Calculated properties

PBEsol + Landauer transport predicts that Co at the Σ11 (332)[1-10] STGB in fcc Cu (substituting for Cu, 3.34 solute atoms per nm²) (remark: the same calculation in r2SCAN missed its lab check on pure metals' clean boundaries; the solute hardly binds there; the solute's site lies off the boundary plane; what a magnetic solute adds depends strongly on the functional; may not be converged) has a specific resistance, ↑ spin channel only of 0.400 fΩ m² and a specific resistance of the spin-down channel of 0.992 fΩ m².
r2SCAN + Landauer transport predicts that the CsCl-type RuAl Σ3 (552)/(112)[1-10] asymmetric tilt boundary (remark: this method missed its lab check on pure metals' clean boundaries) has a specific resistance, ↑ spin channel only of 3.30 fΩ m² and a specific resistance of the spin-down channel of 3.16 fΩ m².
PBEsol + Landauer transport gives Ni at the Σ11 (113)[1-10] STGB in fcc Rh (substituting for Rh, 1.19 solute atoms per nm²) (remark: the same calculation in r2SCAN missed its lab check on pure metals' clean boundaries; what a magnetic solute adds depends strongly on the functional; the functionals differ on the solute's moment; may not be converged; its magnetic state is unsure) a specific resistance, ↑ spin channel only of 0.434 fΩ m² and a specific resistance of the spin-down channel of 0.434 fΩ m².